DFT results

[LAK on r2SCAN geometries] amorphous 1:4:1 indium-gallium-zinc oxide, Ga atom (bonded to 4 O; to 5 O without the defect; 3.92 Å from the defect) at interstitial H (charge -1; as a hydroxyl; nearest metals Zn at 2.4 Å, Ga at 2.4 Å, Ga at 2.4 Å, Ga at 2.5 Å and Ga at 2.7 Å) (remark: such values missed their lab check; a learned potential made the glass; metals trap two of the electrons, and in HSE06 such forms are almost never as stable as charge +1; includes a lasting rearrangement of the glass; the sign means little, as η is near 1): ⁷¹Ga quadrupolar coupling constant C_Q = 22.0 MHz
[LAK on r2SCAN geometries] a-Ga-Zn-O (cation ratio Ga:Zn = 5:1), Ga atom (bonded to 5 O; 3.47 Å from the defect) at an O vacancy with one H 2.9 Å away (charge -1; as H on metal; the missing O was bonded to 3 Ga; the metals nearest to the vacant site are Ga at 1.5 Å, Ga at 1.6 Å, Ga at 2.1 Å, Ga at 3.1 Å and Ga at 3.5 Å) (remark: such values missed their lab check; a learned potential made the glass; metals trap two of the electrons): ⁷¹Ga quadrupolar coupling constant C_Q = 21.6 MHz
[HSE06 on r2SCAN geometries] amorphous-phase InGaZnO4, Ga atom (bonded to 4 O; 3.77 Å from the defect) at an O vacancy (charge +2; the missing O was bonded to 1 In, 1 Ga and 2 Zn; nearest metals Zn at 1.9 Å, Ga at 2.0 Å, Zn at 2.4 Å, In at 2.5 Å and Ga at 3.2 Å) (remark: such values missed their lab check; a learned potential made the glass): ⁷¹Ga quadrupolar coupling constant C_Q = -11.9 MHz
[HSE06 on r2SCAN geometries] amorphous 3:2:1 indium-gallium-zinc oxide, Ga atom (neighbours O at 1.86, 1.87, 1.99 and 2.04 Å; H at 1.67 Å; nearest metal Zn at 2.85 Å; 1.67 Å from the defect) at interstitial H (charge -1; as H on metal; nearest metals Ga at 1.7 Å, Zn at 1.7 Å, Ga at 2.4 Å, In at 2.9 Å and In at 2.9 Å) (remark: such values missed their lab check; a learned potential made the glass; usually not the lowest form at this charge; the sign means little, as η is near 1): ⁷¹Ga quadrupolar coupling constant C_Q = -23.8 MHz, EFG tensor asymmetry = 1
[LAK on r2SCAN geometries] amorphous 1:3:6 indium-gallium-zinc oxide, Ga atom (bonded to 4 O at 1.82 to 1.90 Å), defect-free, quenched sample 8 (remark: such values missed their lab check; a learned potential made the glass): ⁷¹Ga quadrupolar coupling constant C_Q = 10.7 MHz
[HSE06 on r2SCAN geometries] amorphous 2:3:1 indium-gallium-zinc oxide, Ga atom (bonded to 4 O; to 5 O without the defect; 2.30 Å from the defect) at an O vacancy holding two H (charge +2; as one H on metal and a hydroxyl; the missing O was bonded to 1 In, 2 Ga and 1 Zn; nearest metals Ga at 1.8 Å, Ga at 2.3 Å, In at 2.4 Å, Zn at 2.8 Å and Ga at 3.4 Å) (remark: such values missed their lab check; a learned potential made the glass): ⁷¹Ga quadrupolar coupling constant C_Q = -16.4 MHz
[r2SCAN meta-GGA] amorphous-phase Ga2O3, Ga atom (bonded to 4 O; 2.46 Å from the defect) at an O vacancy holding two H (charge +2; as one H on metal and a hydroxyl; the missing O was bonded to 3 Ga; nearest metals Ga at 1.9 Å, Ga at 2.3 Å, Ga at 2.5 Å, Ga at 2.7 Å and Ga at 2.9 Å) (remark: such values missed their lab check; a learned potential made the glass): ⁷¹Ga quadrupolar coupling constant C_Q = 25.5 MHz, EFG tensor asymmetry = 0.84
[r2SCAN meta-GGA] a-In-Ga-O (cation ratio In:Ga = 1:5), Ga atom (bonded to 4 O; 2.67 Å from the defect) at an O vacancy holding one H (charge -1; as H on metal; the missing O was bonded to 1 In and 2 Ga; nearest metals Ga at 1.6 Å, Ga at 2.0 Å, In at 2.2 Å, Ga at 3.3 Å and Ga at 3.3 Å) (remark: such values missed their lab check; a learned potential made the glass; metals trap two of the electrons, and in HSE06 such forms are almost never as stable as charge +1): ⁷¹Ga quadrupolar coupling constant C_Q = -13.4 MHz, EFG tensor asymmetry = 0.88
[LAK on r2SCAN geometries] amorphous Ga-Zn oxide (Ga:Zn = 2:1), Ga atom (bonded to 4 O at 1.82 to 1.90 Å), defect-free, quenched sample 3 (remark: such values missed their lab check; a learned potential made the glass): ⁷¹Ga quadrupolar coupling constant C_Q = -16.5 MHz
[r2SCAN meta-GGA] amorphous Ga-Zn oxide (Ga:Zn = 1:1), Ga atom (bonded to 4 O; 2.85 Å from the defect) at an O vacancy holding one H (charge +1; as H on metal; the missing O was bonded to 2 Ga and 1 Zn; nearest metals Ga at 1.8 Å, Zn at 2.1 Å, Ga at 2.8 Å, Zn at 2.9 Å and Ga at 3.2 Å) (remark: such values missed their lab check; a learned potential made the glass; the sign means little, as η is near 1): ⁷¹Ga quadrupolar coupling constant C_Q = -25.3 MHz, EFG tensor asymmetry = 0.98
[HSE06 on r2SCAN geometries] a-In-Ga-O (cation ratio In:Ga = 1:2), Ga atom (bonded to 4 O; 3.46 Å from the defect) at an O vacancy holding two H (charge +2; as one H on metal and a hydroxyl; the missing O was bonded to 3 Ga; nearest metals Ga at 1.8 Å, Ga at 2.3 Å, Ga at 2.7 Å, Ga at 3.0 Å and Ga at 3.0 Å) (remark: such values missed their lab check; a learned potential made the glass): ⁷¹Ga quadrupolar coupling constant C_Q = -17.8 MHz
[HSE06 on r2SCAN geometries] amorphous 1:2:1 indium-gallium-zinc oxide, Ga atom (bonded to 4 O; 3.21 Å from the defect) at an O vacancy (charge +2; the missing O was bonded to 1 In, 1 Ga and 1 Zn; nearest metals Zn at 2.5 Å, In at 2.8 Å, Ga at 2.9 Å, Ga at 3.2 Å and Zn at 3.3 Å) (remark: such values missed their lab check; a learned potential made the glass): ⁷¹Ga quadrupolar coupling constant C_Q = 13.2 MHz